TiVC2 (R-3m, rhombohedral), pair: Ti V
functional: PET-OMATPES scaled to r2SCAN, in a cluster expansion on structures that the potential relaxed and DFT didn't
disordering temperature by a learned potential's cluster expansion, scaled to DFT: 429 K
temperature of full disorder by a learned potential's cluster expansion, scaled to DFT: 451 K
share of antisites at 1000 K by a learned potential's cluster expansion, scaled to DFT: 50 %
ordering energy by a learned potential's cluster expansion, scaled to DFT: 13 meV per atom

NaCuMn2O6 (P6_3/mcm, hexagonal), pair: Cu Mn
functional: PET-OMATPES scaled to r2SCAN+rVV10, in a cluster expansion on structures that the potential relaxed and DFT didn't
disordering temperature by a learned potential's cluster expansion, scaled to DFT: 700 K
temperature of full disorder by a learned potential's cluster expansion, scaled to DFT: 2240 K
share of antisites at 1000 K by a learned potential's cluster expansion, scaled to DFT: 51.6 %
ordering energy by a learned potential's cluster expansion, scaled to DFT: 29 meV per atom